Simulation summary

* bare Ru(0001) slab, reaction [C6H5N]H* + Hf(OtBu)4 → [C6H5N]Hf(OtBu)3* + tBuOH (Hf(OtBu)4 = tetrakis(tert-butoxo)hafnium) at a full inhibitor layer of aniline (bound by aniline → C6H6N* + ½ H2; 1.9 per nm²), cell footprint 1.57 nm², gas pressure set to 10 Pa: transition-state theory on rev-vdW-DF2//r2SCAN+rVV10 (remark: not checked against measurements; with estimated vibrations) Arrhenius activation energy referenced to the adsorbed state at 250 °C 0.63 eV, common logarithm of the forward reaction rate coefficient (per second, from the adsorbed state) at 250 °C 7.0, common logarithm of the rate coefficient for the reverse process (per second) at 250 °C 8.3, Arrhenius desorption energy E$_{des}$ of the gaseous product, T = 250 °C 0.73 eV, decadic logarithm of the rate constant for release of the gaseous product from the surface in s⁻¹ at 250 °C 7.4, log10 of the reaction probability at 250 °C -6.4
* Ta(CH$_3$)$_4$Cl on the Al-terminated (110) surface of Al$_3$Ta: rev-vdW-DF2 sum of net atomic Bader charges over the adsorbate -1.97 e, work function change upon adsorption at one adsorbate per 1.4 nm² -0.29 eV, highest harmonic wavenumber of the adsorbate 3009 cm⁻¹